Calculated properties

## Mg4AuCu in I422, neutral Au-on-Mg antisite, 48-atom cell
r²SCAN results
mean radial displacement of the defect's first coordination shell (positive outward): -0.037 Å
maximum host-atom displacement Δr_max: 0.206 Å

## NdIrSi3 in I4mm, No. 107, neutral V_Nd defect, cell size N_atoms = 25
GGA-PBEsol results
mean radial displacement of the defect's first coordination shell (positive outward): -0.031 Å
maximum host-atom displacement Δr_max: 0.072 Å